First-principles data

* SrMgSbF in P4/nmm, (101) surface, ending in Sr over MgF, from the bulk band edges: HSE06 hybrid DFT VBM depth below vacuum 3.39 eV
* YCo2RhSi2 in Imma, (110) surface, ending in half a plane of Rh over Si: r2SCAN meta-GGA surface energy σ 2.37 J m-2